Co$_2$Al$_5$ in P6$_3$/mmc, #194 / DFT (LDA) (remark: doubtful: the average over energy may be far from the value at the Fermi level itself, and can even change the other way) / density of states within about 0.4 eV of the Fermi level: 0.280 states/eV per atom
ZrCuGe in Pnma, #62 / HISS / density of states within about 0.4 eV of the Fermi level: 0.315 states/eV per atom
PdNi7Ge2Si6 in Pm / DFT-r2SCAN / density of states within about 0.4 eV of the Fermi level: 0.285 states/eV per atom
HfCrAlC in P-6m2, neutral Hf vacancy, 32-atom cell / DFT-r2SCAN / density of states within about 0.4 eV of the Fermi level: 0.471 states/eV per atom / spin polarisation near the Fermi level: 14.10 % / net spin moment of the cell: 14.1 μB / largest spin moment on one atom: 2.108 μB
V$_3$TeSe in Cmcm, #63 / r2SCAN+rVV10 / density of states within about 0.4 eV of the Fermi level: 0.735 states/eV per atom
BaNbAs in P4/nmm, neutral As vacancy, 48-atom cell / rev-vdW-DF2 / density of states within about 0.4 eV of the Fermi level: 0.519 states/eV per atom
Nb in Im$\bar{3}$m, #229 / DFT-HSE06 / density of states within about 0.4 eV of the Fermi level: 1.223 states/eV per atom
Pd4CuGaAs in P4/mmm, No. 123, neutral vacancy on the Ga sublattice, 28-atom cell / EV93 / density of states within about 0.4 eV of the Fermi level: 0.284 states/eV per atom
TiSi$_4$TaC$_6$ in P3m1, #156, V$_{\mathrm{C}}^{×}$ (site 4 of 6), supercell size: 48 atoms / optB88-vdW / density of states within about 0.4 eV of the Fermi level: 0.225 states/eV per atom
RhCu in P4/nmm, #129, Cu$_{\mathrm{Rh}}^{×}$, supercell size: 32 atoms / DFT-PBEsol / density of states within about 0.4 eV of the Fermi level: 0.978 states/eV per atom
Ni$_6$AgS$_8$ in R$\bar{3}$, #148, Br$_{\mathrm{S}}$ (next to 1 Ag and 3 Ni), 1 in every 16 substituted / r2SCAN+SOC / density of states within about 0.4 eV of the Fermi level: 0.551 states/eV per atom
Hf2MnB2 in P4/mbm, Re substituting for Mn, 1 in 6 / DFT-r2SCAN / density of states within about 0.4 eV of the Fermi level: 0.353 states/eV per atom